First-principles data

| Compound | Space group | Case | Method | Result |
|---|---|---|---|---|
| orthorhombic Si₄C₃Ge | Pmm2, #25 | - | r²SCAN | D(E) averaged from about 0.4 eV below to about 0.4 eV above EF 0.097 states/eV per atom |
| orthorhombic ordered LaZnSi₀.₂₅Ge₀.₇₅ | Imm2, #44 | - | r²SCAN | calculated density 6.401 g/cm³; mean distance to the closest neighbouring atom 2.720 angstrom; lattice parameter along the a axis 4.243 angstrom; b lattice parameter 17.68 angstrom; unit cell dimension c 7.352 angstrom; Si–neighbour distance averaged over the 3 closest atoms 2.425 angstrom |
| tetragonal HfZrSn | P4/nmm, #129 | (100) face, 6.1 Å thick film | r²SCAN | mean distance to the closest neighbouring atom 2.966 angstrom; film thickness measured between the outermost atomic centers 4.329 angstrom; closest atom–atom distance 2.884 angstrom |
| BaMgAg2In | I-4m2 | (100) surface, 9.0 Å film | HISS | D(E) averaged from about 0.2 eV below to about 0.2 eV above EF 0.430 states/eV per atom |